First-principles data

We ran DFT-PBE on In3 P2 Sb1 (Imm2, no. 44) and found that its theoretical VBM–CBM gap is 0.00 eV.